First-principles data

r2SCAN meta-GGA run on Nb12IrSn3 (Pmmm) finished: absorption of a small sphere in water (400 to 700 nm) = 12 μm²/μm³, absorption of a small sphere in water (700 to 1350 nm) = 3.4 μm²/μm³
r2SCAN meta-GGA run on YPt₂CuSi₂ (P-3m1, no. 164) finished: absorption of a small sphere in water (400 to 700 nm) = 26 μm²/μm³, absorption of a small sphere in water (700 to 1350 nm) = 3.9 μm²/μm³
r2SCAN meta-GGA run on Ca₂MgIn₈ (P4/mmm, no. 123) finished: absorption of a small sphere in water (400 to 700 nm) = 11 μm²/μm³, absorption of a small sphere in water (700 to 1350 nm) = 2.0 μm²/μm³
r2SCAN+rVV10 run on EuZn2Sb2 (P-3m1) finished: absorption of a small sphere in water (400 to 700 nm) = 6.9 μm²/μm³, absorption of a small sphere in water (700 to 1350 nm) = 2.2 μm²/μm³
r2SCAN meta-GGA run on Y₂Ni₃IrSi₄ (P-4m2, no. 115) finished: absorption of a small sphere in water (400 to 700 nm) = 17 μm²/μm³, absorption of a small sphere in water (700 to 1350 nm) = 6.8 μm²/μm³
r2SCAN meta-GGA run on Pd₂Pt₃Al₃ (Immm, no. 71) finished: absorption of a small sphere in water (400 to 700 nm) = 21 μm²/μm³, absorption of a small sphere in water (700 to 1350 nm) = 4.8 μm²/μm³
r2SCAN meta-GGA run on Nb₆RhPt (Pm-3, no. 200) finished: absorption of a small sphere in water (400 to 700 nm) = 9.3 μm²/μm³, absorption of a small sphere in water (700 to 1350 nm) = 2.8 μm²/μm³
r2SCAN meta-GGA run on In5Ga2Sn (P-1) finished: absorption of a small sphere in water (400 to 700 nm) = 4.7 μm²/μm³, absorption of a small sphere in water (700 to 1350 nm) = 1.5 μm²/μm³
r2SCAN meta-GGA run on Lu2Ni3B6 (Cmmm) finished: absorption of a small sphere in water (400 to 700 nm) = 18 μm²/μm³, absorption of a small sphere in water (700 to 1350 nm) = 4.4 μm²/μm³
r2SCAN meta-GGA run on Ca₅MgIn₄ (P4/mmm, no. 123) finished: absorption of a small sphere in water (400 to 700 nm) = 26 μm²/μm³, absorption of a small sphere in water (700 to 1350 nm) = 6.0 μm²/μm³
r2SCAN meta-GGA run on BaAu₄Sn₄ (C2/m, no. 12) finished: absorption of a small sphere in water (400 to 700 nm) = 18 μm²/μm³, absorption of a small sphere in water (700 to 1350 nm) = 4.5 μm²/μm³
r2SCAN meta-GGA run on YNi₄In (Cmmm, no. 65) finished: absorption of a small sphere in water (400 to 700 nm) = 22 μm²/μm³, absorption of a small sphere in water (700 to 1350 nm) = 4.5 μm²/μm³